First-principles data

Task: estimate the PBEsol on HSE06 geometries result for Ca incorporated on the Ga sublattice adjacent to an interstitial Li atom in beta-Ga2O3 (charge +1, spin 1/2, on the Ga site with 6 O at a mean 2.00 Å, about C1 symmetry, nucleus: Ca with 6 O at 2.14 to 2.31 Å, part of the defect, 2.31 Å from the atom with the most spin).
Answer: quadrupole coupling constant e²qQ/h of ⁴³Ca -3.38 MHz and N↑ − N↓ in the atom's Voronoi cell -0.003 electrons

Task: estimate the r²SCAN on HSE06 geometries result for Ca incorporated on the Al sublattice in AlN (charge +1, spin 1, about Cs symmetry, nucleus: Ca with 5 N at 2.16 to 2.85 Å, part of the defect, 2.23 Å from the atom with the most spin) (remark: the sign means little, as η is near 1).
Answer: quadrupole coupling constant e²qQ/h of ⁴³Ca -3.15 MHz

Q: What does DD-PBE0 on HSE06 geometries give for Ca incorporated on the Sn sublattice in rutile SnO2 (charge +1, spin 3/2, about Cs symmetry, nucleus: Ca with 6 O at 2.16 to 2.36 Å, part of the defect, 2.29 Å from the atom with the most spin) (remark: the ground state is unsure)?
A: The quadrupole coupling constant e²qQ/h of ⁴³Ca is -4.65 MHz and the N↑ − N↓ in the atom's Voronoi cell is -0.010 electrons.

Q: What does DD-PBE0 on HSE06 geometries give for Ca on Al's site in alpha-Al2O3 (R-3c) (charge +1, spin 1, about C1 symmetry, nucleus: Ca with 6 O at 2.08 to 2.29 Å, part of the defect, 4.08 Å from the atom with the most spin)?
A: The quadrupole coupling constant e²qQ/h of ⁴³Ca is 4.40 MHz and the N↑ − N↓ in the atom's Voronoi cell is 0.028 electrons.